Computed values

formula & symmetry & system & functional & remark & γ$_{surf}$ [J m-2] \\
\hline
Nd$_{5}$CuBi$_{3}$ & P6$_{3}$/mcm, no. 193 & (10$\bar{1}$2) surface plane & r²SCAN+rVV10 & - & 1.04 \\
Tl$_{2}$Mn$_{3}$Te$_{6}$ & C2/m, no. 12 & (10$\bar{1}$) surface plane & r²SCAN & - & 0.22 \\
TlSc$_{4}$S$_{3}$ & P6$_{3}$/mmc, no. 194 & (10$\bar{1}$2) surface plane & r²SCAN & - & 0.97 \\
Sc5HfC4 & C2/m & (401) surface & r²SCAN & - & 1.53 \\
Hf5Ru3 & P4/mmm & (001) surface & r²SCAN & - & 2.02 \\
SrSm2O4 & Fd-3m & (111) surface & r²SCAN & - & 1.33 \\
CaY$_{2}$O$_{2}$ & I4/mmm, no. 139 & (001) surface plane & PBEsol & - & 0.68 \\
RuIr3 & I4/mmm & (110) surface & r²SCAN & - & 3.18 \\
Ca$_{3}$Zn$_{3}$Ga$_{2}$ & Cmcm, no. 63 & (001) surface plane & r²SCAN & - & 0.75 \\
Al$_{2}$SiTe & Pna2$_{1}$, no. 33 & (010) surface plane & r²SCAN+rVV10 & - & 0.76 \\
Ho$_{2}$ZnSb$_{4}$ & P$\bar{4}$m2, no. 115 & (112) surface plane & r²SCAN & - & 0.72 \\
Tb2Rh6Si & Fm-3m & (211) surface & r²SCAN & - & 2.10 \\
Rh3Pb2S2 & C2/m & (001) surface & r²SCAN+rVV10 & - & 0.41 \\
RbCu$_{3}$O$_{2}$ & P$\bar{3}$m1, no. 164 & (0001) surface plane & r²SCAN & - & 0.29 \\
ordered Mg$_{0.5}$Zn$_{0.5}$Ga & Pnma, no. 62 & (101) surface plane & r²SCAN & perhaps lowered by a distortion & 0.81 \\
CuPt-ordered GaAs$_{0.5}$P$_{0.5}$ & R3m, no. 160 & (11$\bar{2}$6) surface plane & r²SCAN & - & 0.97 \\
Be$_{2}$Sn$_{2}$As$_{3}$P & C2, no. 5 & (31$\bar{1}$) surface plane & r²SCAN+rVV10 & - & 1.06 \\
Hf$_{5}$Sn$_{3}$C & P6$_{3}$/mcm, no. 193 & (21$\bar{3}$0) surface plane & r²SCAN & - & 1.53 \\
Hf2VIr3 & R-3m & (12-32) surface & r²SCAN & - & 2.61 \\
BiAlSeCl$_{4}$ & I$\bar{4}$, no. 82 & (101) surface plane, a different cut & r²SCAN+rVV10 & - & 0.25 \\
barium zirconium trisilicate & P$\bar{6}$c2, no. 188 & (10$\bar{1}$0) surface plane & r²SCAN & may be polar & 1.62 \\
Ho$_{3}$AlS$_{6}$ & Cmc2$_{1}$, no. 36 & (110) surface plane & r²SCAN+rVV10 & - & 0.79 \\
Ag$_{2}$GaAlTe$_{4}$ & I$\bar{4}$, no. 82 & (102) surface plane & r²SCAN+rVV10 & - & 0.46 \\
NbRh$_{7}$ & Fm$\bar{3}$m, no. 225 & (111) surface plane & r²SCAN & - & 2.25 \\